Calculations on the reaction In-O-H* + AlMe3 → In-O-AlMe2* + CH4 (next cycle's ligand exchange; following O-H* + InMe3 → O-InMe2* + CH4 and then O-InMe2* + H2O → O-InMe(OH)* + CH4 and then O-InMe(OH)* + H2O → O-In(OH)2* + CH4; the grafted In is bonded to one O and one OH of the surface) on α-cristobalite SiO2(101) with 4.9 single silanols per nm² (1.63 nm² cell) with rev-vdW-DF2//r2SCAN+rVV10 (remark: not checked against measurements; the starting surface has a lower form) yield an adsorption energy before reaction (negative if bound) of -1.70 eV, a reaction energy (from the separated reactants to the separated products) of -2.12 eV, a reaction energy (from the separated reactants to the adsorbed products, before desorption) of -2.28 eV and a desorption energy of the gaseous product of 0.16 eV.